DFT results

r2SCAN meta-GGA run on N_O defect in melt-quenched amorphous InGaZnO4 (quench rate: 270 K/ps), charge -1, as a nitride ion, with N bonded to Ga at 1.88 Å, Zn at 2.13 Å, In at 2.14 Å, In at 2.24 Å (remark: a learned potential made the glass) finished: highest harmonic wavenumber of the defect's atoms, with the host held = 668 cm-1, Bader charge of that N = -1.52 e